Calculated properties

formula & space group & system & functional & remark & result \\
\hline
Al6As5Sb & P3m1 & Ge substituting for As (site 2 of 5), 20% Ge & DFT (PBEsol) & doubtful & total magnetic moment per cell 0.125 μB; maximum site-projected spin moment 0.041 μB \\
(11$\bar{2}$0)-oriented hexagonal PtCu surface & P$\bar{6}$m2 & 8.2-Å-thick slab & PET-MAD-S 1.6 (machine-learned potential) & - & specific surface energy 2.06 J/m2 \\
rhombohedral Ti$_2$CN & R$\bar{3}$m & - & DFT-LDA & - & lattice constant a 2.980 angstrom; c-axis length 14.63 angstrom; mass density 5.388 g cm⁻³; mean nearest-neighbour distance 2.108 angstrom; shortest nearest-neighbor distance 2.106 angstrom \\
(10$\bar{1}$0)-oriented rhombohedral SrCu$_4$As$_2$ surface & R$\bar{3}$m & 3.6-Å-thick slab & DFT-LDA & - & work function φ 3.76 eV \\